Computed values

formula	symmetry	system	theory	calculated band gap [eV]
La2 Mg1 O6 Ti1	No. 12	-	PBEsol	3.26
K2 O5 S2	No. 11	-	HSE06	4.70
Pt1 Rh1	No. 221	-	HSE12	0.00
Ti2MoAl	Fm-3m	-	PBEsol+DMFT	0.00
Br5 I1 Tl2 Zr1	No. 107	using the Cs₂ZrBr₅I cell parameters	DD-RSH-CAM	4.35
Pb3Sn2S4Se	R3m	+1.6% biaxial strain in the (0001) plane	HSE06	0.22
NbRuPtPd	Pmmm	-	SCAN	0.00
Au2 Cd1 Sc1	No. 225	-	v2-sregTM	0.00
As1 Ca1 Mg1 P1 Sr1	No. 36	-	HSE06	1.83
cubic perovskite BaMoO3	Pm-3m	-3% uniaxial strain along [111]	HSE12s+SOC	0.00
rhombohedral LaFeO₃	-	ε_[0001] = -1%, uniaxial	r2SCAN-L	0.00
ordered Si₀.₅Ge₀.₅C	No. 40	-	HSE06	0.00